Compound, Theory, Volume per atom [Å³/atom]
hexagonal Co2Ge, PBEsol, 11.1